When a niobium-for-hafnium substitution in monoclinic ScHfTe₄ (scandium hafnium telluride) (#10) (site fraction 1/4) is calculated with optB88-vdW (remark: doubtful: it includes the strain energy of another functional's geometry), the energy of substitution is 1.29 eV.